DFT results

| formula | symmetry | system | method | remark | result |
|---|---|---|---|---|---|
| Al1 Li2 | Cmcm, No. 63 | - | r2SCAN meta-GGA | - | incompressibility 33 GPa |
| Si2CO6 | C222 | - | DFT (PBE) | - | cell volume per atom 12 Å3/atom |
| HfCoSi4 | Amm2 | at 4 GPa | DFT (PBE) | - | D(E) averaged from about 0.2 eV below to about 0.2 eV above E<sub>F</sub> 0.510 states/eV per atom |
| Cu2 Ir1 Ni2 | R-3m, No. 166 | - | PET-OMat-S (machine-learned potential) | without LO-TO splitting | maximum zone-center phonon frequency (no LO-TO splitting) 266 cm⁻¹ |